First-principles data

At the binary-encounter-Bethe (BEB) theory on Hartree-Fock orbitals with an ωB97M-V threshold level, gaseous Hf(OMe)3(SMe) (name: (methanethiolato)trimethoxohafnium) (remark: not checked against measurements; Hartree-Fock's electronic state may differ from DFT's) shows a k_ion (Maxwellian electrons, k_BT = 2 eV) of 6.9e-16 m³/s, a k_ion (Maxwellian electrons, k_BT = 3 eV) of 4.9e-15 m³/s, a k_ion (Maxwellian electrons, k_BT = 5 eV) of 3e-14 m³/s and a k_ion (Maxwellian electrons, k_BT = 10 eV) of 1.5e-13 m³/s. According to CCSD(T)//ωB97X-D3(BJ), the gas-phase dissociative ionization e⁻ + SH(NEtMe) → SH + NEtMe⁺ (rearranged) + 2 e⁻ (remark: not checked against measurements) has an E_th (thermochemical, 0 K) of 7.72 eV. At the r²SCAN+rVV10 level, the reaction Ru(dmbd)(CO)3 → Ru(dmbd)(CO)2* + CO* (Ru(dmbd)(CO)3 = tricarbonyl(2,3-dimethylbutadiene)ruthenium) on clean (100) surface of TiN (simulation cell cross-section 1.16 nm²) shows a d_TS(Ru–C) of the bond cleaved in the reaction of 2.24 Å and a lower bound for the imaginary normal-mode frequency of the first-order saddle point of 125 cm-1. At the rev-vdW-DF2 level, free-standing monolayer GaTe shows a computed band gap of 1.45 eV. At the optB88-vdW//rev-vdW-DF2 level, CHC/Ru(10-15) (cell cross-section 1.35 nm^2) shows a ΔE_f per adsorbate at 8.9 nm^-2 vs. CH4(g) and H2(g), mean of 2.25 eV. According to LAK on r²SCAN geometries, an O atom (neighbours Zn at 1.99 Å (which has 4 O), In at 2.15 Å (4 O), In at 2.18 Å (5 O), In at 2.34 Å (6 O); 1.94 Å from the defect) at an O vacancy (charge +2; the missing O was bonded to 2 In and 2 Zn; nearest metals Zn at 2.0 Å, In at 2.2 Å, In at 2.5 Å, Zn at 2.6 Å and Ga at 3.1 Å) in InGaZnO4 with an amorphous structure (remark: such values missed their lab check; a learned potential made the glass; includes a lasting rearrangement of the glass) has a ¹⁷O quadrupolar coupling constant C_Q of 2.94 MHz and an asymmetry η_Q of the quadrupole coupling tensor of 0.14. According to ωB97M-V//PBE0-D3(BJ), the gas-phase reaction MoEt6 + NH3 → MoEt5(NH2) + C2H6 (remark: not checked against measurements) has a ΔH_rxn at 298 K of -99.5 kJ mol⁻¹, a reaction Gibbs energy, Δ_rG, at T = 298 K and p = 1 bar of -94 kJ mol⁻¹, a reaction Gibbs energy, Δ_rG, at T = 500 K and p = 1 bar of -93 kJ mol⁻¹ and a reaction Gibbs energy, Δ_rG, at T = 700 K and p = 1 bar of -92 kJ mol⁻¹. At the r²SCAN-D4/SMD//B3LYP-D4 level, HF2⁻-mediated Si–N bond scission in the SiCN model cluster Si(OH)3-NHCH3 in water (3 additional explicit H₂O, etchant at 1 mol L⁻¹, associative reaction path) (remark: this method missed its lab check) shows a Gibbs free energy of the reactant complex relative to the separated reactants at 25 °C of -16.0 kJ mol⁻¹, a ΔG_TS1 relative to the sum of the isolated reactants (Si–F bond making, T = 25 °C) of 9.2 kJ mol⁻¹, a free energy ΔG of the reaction intermediate referenced to infinitely separated reactants (adduct, 25 °C) of -42.3 kJ mol⁻¹, a G(TS2) − G(separated reactants) for the Si–N bond-breaking step at 25 °C of -31.2 kJ mol⁻¹ and a relative free energy of the product complex (PC) at 25 °C, with the sum of the isolated reactants set to zero of -70.3 kJ mol⁻¹. According to ωB97M-V//ωB97X-D3(BJ), the gas-phase dissociative electron attachment e⁻ + InMe(OMe)2 → In(OMe)2⁻ + CH3 (remark: not checked against measurements) has an E_th (thermochemical, 0 K) of 0.07 eV. At the ωB97M-V//ωB97X-D3(BJ) level, the breakup of the free negative ion TeO3⁻ into TeO2⁻ and O fragments (remark: not checked against measurements; unsure, as CCSD(T) disagrees) shows a dissociation energy at 0 K of 3.31 eV. At the PBEsol ΔSCF on r²SCAN+rVV10 geometries level, a C atom (in a molecule with no bond to the surface; bonded to O and Mo; one of 6 alike) of intact adsorbed Mo(CO)6 on a-SiO2 (4.1 OH/nm²) (surface coverage 0.69 nm⁻²) (remark: its lab check passed, but had no case like this; one small patch, and a learned potential made the glass; the surface is metastable, as it has a lower form) shows a C 1s core ionization energy (relative to the vacuum level of the surface with no adsorbate, calibrated using one experimental peak) of 292.74 eV. At the G₀W₀@r²SCAN + r²SCAN relaxation energies level, interstitial Ta in zinc-blende BP (F-43m) (remark: a lower state may be missing; spin-orbit coupling matters here, and is left out; less sure for a partly filled d or f shell; a charge may not be stable; not converged with the cell's size; not checked against measurements) shows a (2+/+) thermodynamic transition level above the valence band edge of 0.30 eV. According to RPBE + transition-state theory with a kT/h prefactor, a regular Hf-O bond near the interface of amorphous HfO2 on amorphous InGaZnO4 (2.3 Å into the amorphous HfO2 from interface 1, total charge 0, reaction: Hf-O + H2 → Hf-H + H-O) (remark: one path at one site in one model; not checked against measurements) has a log10 of the ZPE-corrected forward rate constant in s⁻¹ at 125 °C of 9.5, a log10 of the ZPE-corrected forward rate constant in s⁻¹ at 400 °C of 11.1, a log10 of the reverse-reaction rate per second with zero-point vibrational energy correction, 125 °C of 10.8 and a log10 of the reverse-reaction rate per second with zero-point vibrational energy correction, 400 °C of 11.9. According to r²SCAN+rVV10, the band of the Ge-H stretch of GeH bonded to three Ge (3 modes per cell) at the reacting site after the step Ge-H* + Hf(NMe2)4 → Ge-Hf(NMe2)3* + HNMe2 on Ge(100)-(2×1), with one H on each dimer atom (1.3 nm² cell) (remark: the product may have lower forms) has a harmonic vibrational frequency of the band's lowest mode of 2019 cm-1, a harmonic wave number of the uppermost mode in the band of 2038 cm-1, an ω_harm for an E-field along the surface normal of 2030 cm-1 and an infrared absorption wavenumber (harmonic approx., in-plane field) of 2025 cm-1. At the ωB97M(2) with measured sublimation enthalpies level, the reaction Mo(acac)3(g) + 9/4 Zn(C2H5)2(g) → Mo(s) + 9/4 Zn(g) + 9/4 CHCCCH(g) + 9/2 C2H4(g) + 6 CO(g) + 21/2 H2(g) (acac: acetylacetonate) (remark: the same calculation in ωB97M-V missed its lab check) shows a ΔH_rxn(298 K) of 21.54 eV. At the DD-PBE0 on r²SCAN geometries level, interstitially incorporated Mg in amorphous In2O3 (+2 charge state, average over supercells) (remark: not checked against measurements; a learned potential made the glass) shows an E_m for migration 10 Å away from the lowest-energy site of 2.00 eV. According to r²SCAN+rVV10, monoclinic (P21/c) ZrO2 with La on 6.25% and Si on 3.12% of cation sites and compensating vacancies on 1.56% of O sites (relaxed lattice parameters and positions (zero stress), one Zr29La2SiO63 SQS, no configurational averaging) (remark: the monoclinic phase is strongly distorted) has a ρ of 5.728 g/cm3 and an ω_eff of the polar phonons of 329 cm-1. At the r2SCAN level, H_i migration in Pt (Fm-3m) (highest saddle point along the three-dimensional migration path, H with 6 Pt in its first coordination shell) (remark: run without spin, though r2SCAN would give the crystal moments) shows a minimum H-Pt distance of 1.79 Å, a H offset from the nearest ideal Pt position of 1.73 Å and a H hop length of 0.64 Å. At the PBEsol on r²SCAN+rVV10 geometries level, carbon substituting for nitrogen at the 180-degree domain wall on (21-30) in wurtzite AlN (charge state -1, one defect per 82 Å² of an IDB* kinked every 2½ cells, wall step displacing the kinks, +2% biaxial strain perpendicular to the polarization) (remark: not checked against measurements; uncorrected for its images' field, which can attract the wall) shows a defect binding energy at the domain wall, where positive values favor binding of 0.010 eV and a magnitude of the energy change of the defect from one domain to the other of 0.000 eV. At the r²SCAN + Boltzmann transport with electron-phonon scattering level, B2 YMg (Pm-3m) (remark: this method missed its lab check) shows an electron-phonon resistivity ρ_e-ph at T = 295 K of 30.9 micro-ohm cm and an electron mean free path at 295 K, ρλ/ρ_ph of 3.87 nm. At the one-shot HSE06 on r²SCAN+rVV10 orbitals and geometries level, a freestanding HfO2 membrane with (001) faces and 12 cation layers, derived from the tetragonal P42/nmc polymorph (Miller indices referred to a 3.6 × 3.6 × 5.2 Å cell, clean surface) (remark: not checked against measurements; the k-mesh can miss a band edge) shows an energy from the valence band maximum to the vacuum level (average of both surfaces) of 8.46 eV, an EA (average of both surfaces) of 2.95 eV and a computed bandgap (counting any surface states) of 5.52 eV. At the r2SCAN level, scandium nickel silicide (ScNiSi3) (Cmmm) (relaxed using the r2SCAN functional, c the shortest axis and b the longest) shows a Sharvin conductance per unit area through the (001) plane of 0.462 ×10¹⁵ S/m², a Sharvin conductance per unit area through the (100) plane of 0.488 ×10¹⁵ S/m², a Sharvin conductance per unit area through the (010) plane of 0.227 ×10¹⁵ S/m², a Sharvin conductance per unit area through the (110) plane of 0.481 ×10¹⁵ S/m², a Sharvin conductance per unit area through the (101) plane of 0.444 ×10¹⁵ S/m² and a Sharvin conductance per unit area through the (011) plane of 0.456 ×10¹⁵ S/m². According to r²SCAN+rVV10, the band of the bend of OH bonded to two Al (the 5th highest in wavenumber of 6 such; one mode per cell) on amorphous Al2O3 with a surface OH density of 7.2 nm⁻² (supercell cross-section 1.1 nm²) (remark: not checked against measurements; one small patch, and a learned potential made the glass) has a per-cell infrared absorption intensity for light polarized normal to the surface of 0.0 km/mol. At the r²SCAN+rVV10 level, Pca2₁ ZrO2 with 6.25% Si on the cation sites (relaxed lattice parameters and positions (zero stress), one Zr30Si2O64 SQS, no configurational averaging) (remark: not checked against measurements; uncertain, as one strain is very soft) shows a Hill-averaged bulk modulus of 191 GPa and a modulus of rigidity (Hill average) of 77 GPa. According to r²SCAN+rVV10, monoclinic (P21/c) ZrO2 with In on 6.25% of the cation sites and compensating vacancies on 1.56% of the O sites (clamped to the polar phase's (111) plane at +2% biaxial strain, in its own lowest orientation, one quasi-random Zr30In2O63 cell) has an average Born effective charge of In of 3.57 e, an average Born effective charge of Zr of 5.29 e and an average Born effective charge of O of -2.63 e. At the rev-vdW-DF2//r²SCAN+rVV10 level, the reaction Y(acac)3* + 3 H* (on O) → Y vacancy holding 3 H + Y(acac)3(g) at a top Y atom (originally bonded to 5 O) on clean bixbyite Y2O3(111) (1.94 nm^2 surface supercell) (remark: not checked against measurements; a state may be metastable) shows a desorption energy of the etching product of 4.83 eV. At the PBEsol with a finer k-mesh on r²SCAN+rVV10 geometries level, (001)-oriented polar orthorhombic Hf0.5Zr0.5O2 (space group Pca2_1) between short-circuited (110)-oriented molybdenum electrodes (8 cation planes thick, ordered alloy, bcc Mo strained to fit the film, abrupt single-domain model, polarization counted from cubic fluorite, with 1 O added for each outermost cation at its top interface, polarized away from the top interface) (remark: not checked against measurements; includes any change in the interface's reconstruction) shows an energy of the oxidized interface relative to the stoichiometric one (uncorrected, referenced to O2 at 0 K) of -3.79 eV per O added. At the ωB97X-D3(BJ) level, gaseous OsMe4 (name: tetramethylosmium) shows a zero point energy (ZPE) of 3.916 eV. At the ωB97M-V//ωB97X-D3(BJ) level, gas-phase fragmentation of the OsO3F⁻ anion to F⁻ and neutral OsO3 (remark: not checked against measurements) shows a dissociation energy at 0 K of 2.49 eV. At the r²SCAN-D4//ωB97X-D3(BJ) level, IrH(CO)3 + H2O → IrH2(OH)(CO)3 (gas phase, oxidative addition) (remark: the same calculation in ωB97M-V missed its lab check on transition metals' reaction enthalpies) shows a Δ_rH(298 K) of 3.2 kJ mol⁻¹. At the transition-state theory on rev-vdW-DF2//r²SCAN+rVV10 level, the reaction Si-H* + HfCl4 → Si-HfCl3* + HCl (ligand exchange on a hydrogen-ended surface) on Si(100)-(2×1):H, one H per surface dimer atom (periodic surface cell, 1.18 nm²) (remark: not checked against measurements; the products lie above the transition state) shows a decadic logarithm of the rate per available site in 1/s, from the gas phase over the barrier, at 1 Torr and 100 °C of -15.1, a decadic logarithm of the rate per available site in 1/s, from the gas phase over the barrier, at 1 Torr and 200 °C of -11.5, a decadic logarithm of the rate per available site in 1/s, from the gas phase over the barrier, at 1 Torr and 300 °C of -9.2, a decadic logarithm of the rate per available site in 1/s, from the gas phase over the barrier, at 1 Torr and 400 °C of -7.5, a log10(k/s⁻¹) from the adsorbed state at 100 °C of -8.4 and a log10(k/s⁻¹) from the adsorbed state at 200 °C of -3.8. According to r²SCAN+rVV10, one Al atom on free-standing pristine monolayer 1T-HfSe2 (remark: not checked against measurements; may not be converged) has a permeation barrier across the sheet, referenced to the landing site of 2.67 eV.